rVV10 gives Ti2WMoTe8 (space group P-6m2) a mean density of states in a window of roughly ±0.4 eV centred on EF of 0.430 states/eV per atom.

DFT-HSE06 gives In3AlN4 (space group Pm) a theoretical largest Eg near the Fermi energy of 1.367 eV and a theoretical gap between the highest occupied and lowest unoccupied levels of 1.367 eV.

DFT-HSE06 predicts that neutral interstitial O (Oᵢ) in tetragonal CaAg₂Si₂ (space group I4/mmm, No. 139) (25-atom cell) has a mean density of states in a window of roughly ±0.4 eV centred on EF of 0.251 states/eV per atom.

DFT-PBEsol predicts that a slab model of the (010) surface of Ti₅TaCo₆ (about 12 Å thick ({110} on the underlying cubic axes), with Ni for the outermost Co) (remark: doubtful) has a largest on-site spin moment of 0.418 μB.